Computed values

compound & symmetry & system & experimental value & method & remark & result \\
\hline
petedunnite (CaZnSi₂O₆) & - & - & - & HSE06 & - & calculated bandgap 6.2 eV \\
monoclinic Ag₂PbO₂ & C2/c, monoclinic & Vac(O)× & - & HSE06 & - & M_tot(with vacancy) − M_tot(pristine) 0.00 Bohr magnetons \\
PbTi3O7 & P21/m & - & - & r2SCAN & - & volume 12 Å^3/atom \\
pyrochlore Lu2V2O7 & Fd-3m & - & - & r2SCANh & - & heat of formation -3.3 eV/atom \\
Li3Nd3Te2O12 & Ia-3d & - & - & r2SCAN & - & compression modulus 125 GPa \\
trigonal Sc₆Sn₂O & P-3m1, trigonal & - & - & r2SCAN & the magnetic order is undecided & magnetization M 0.5 Bohr magnetons per atom \\
SrPd2Sb2 & P4/nmm & (100) surface & - & r2SCAN+rVV10 & - & surface energy σ 0.9 J m-2 \\
triclinic MnGe₂Se₄ & P-1, triclinic & - & - & r2SCAN+rVV10 & - & mass per unit volume 4.89 g cm⁻³; formation energy ΔEcp relative to the most competing phases 61 meV per atom; atomization energy per atom 3.60 eV/atom \\
CuAu-type InGaAs₂ & - & - & - & HSE06 & - & heat of formation -0.4 eV/atom \\
V5Si3 & I4/mcm & interstitial N & - & r2SCAN & - & E_bind (single N interstitial) 0.22 eV; ΔV on adding one N atom 4.4 Å³; difference in total cell magnetic moment (with minus without one interstitial N atom) 0.00 Bohr magnetons \\
La9In4 & I4/m & (001) surface & - & r2SCAN & - & surface energy σ 0.8 J m-2 \\
rhombohedral MgHfO₃ & R3c, rhombohedral & - & - & r2SCAN & - & mass per unit volume 7.36 g cm⁻³; formation energy ΔEcp relative to the most competing phases 35 meV per atom; atomization energy per atom 6.78 eV/atom \\
monoclinic Ca₃MgSn₂O₈ & C2/c, monoclinic & - & - & r2SCAN & - & magnetization M 0.0 Bohr magnetons per atom \\
orthorhombic Y₂SbSe & Pmmn, orthorhombic & - & - & r2SCAN & - & heat of formation -1.7 eV/atom \\
trigonal La₃WSi₆O₁₈ & P3, trigonal & - & - & r2SCAN & - & modulus of rigidity (G) 36 GPa; tensile modulus 94 GPa \\
orthorhombic La₂Au₃Ge & Fmmm, orthorhombic & - & - & r2SCAN & - & heat of formation -0.9 eV/atom \\
HfCuSiAs & P4/nmm & (111) surface & - & r2SCAN+rVV10 & - & work function Φ 4.4 eV \\
spinel Y₂MgS₄ & Fd-3m, cubic & - & Y2MgS4 (monoclinic): band gap 2.38 eV & HSE06 & - & calculated bandgap 2.8 eV \\
orthorhombic BaRh₅P₂ (121) & Immm, orthorhombic & - & - & r2SCAN & - & work function Φ 3.8 eV \\
rhombohedral Zr₄C₃N & R-3m, rhombohedral & - & - & r2SCAN+rVV10 & - & mass per unit volume 6.74 g cm⁻³; formation energy ΔEcp relative to the most competing phases 8 meV per atom; atomization energy per atom 7.80 eV/atom; Fermi-level density of states 0.14 per eV per atom \\
tetragonal MgTiN₂ & I-42d, tetragonal & - & - & r2SCAN & - & volume 12 Å^3/atom \\
rhombohedral Ta₂NbC₂ & R-3m, rhombohedral & - & - & r2SCAN & - & volume 13 Å^3/atom \\
MgIn2S4 & Fd-3m & (311) surface & - & r2SCAN & on (311), next to In and S & dissociation barrier of adsorbed H₂ (r2SCAN) 0.41 eV; activation barrier Ea for dissociative adsorption of H₂(g) calculated with the r2SCAN functional 0.21 eV; adsorption energy ΔE_ads of H₂ dissociated into neighboring fragments, calculated with r2SCAN -0.06 eV; ETS for H₂ dissociation in r2SCAN 0.21 eV \\
trigonal AgScSe₂ & P3m1, trigonal & - & - & r2SCAN+rVV10 & - & volume 23 Å^3/atom \\